DFT results

We ran r2SCAN meta-GGA on substitutional carbon on the nitrogen site (next to 6 Al) in trigonal YSc₂Al₃N₆ in P3̄m1 (1 in 24) (remark: doubtful: it includes the strain energy of another functional's geometry) and found that its ΔE_sub is 3.74 eV.